Calculated properties

Calculations on the (1 0 -1) facet of Gd(SO₄)(OH) (P2₁/c) (top layer O (out of O₄H₂), then O (out of GdO), S, O, Gd (out of GdO), O, O₃H₂ (out of O₄H₂) and O) with r²SCAN yield a computed Eg,surf of 3.94 eV.